DFT results

1. HfIn₄N₈Zr₃ in I4mm: r2SCAN+SOC (remark: doubtful: it includes the strain energy of another functional's geometry) E_mix (ref. HfInN₂ and ZrInN₂, both P4/nmm) -0.666 meV per atom
2. HfIn₂N₄Zr in Imma: r2SCAN+SOC (remark: doubtful: it includes the strain energy of another functional's geometry) E_mix (ref. HfInN₂ and ZrInN₂, both P4/nmm) -1.134 meV per atom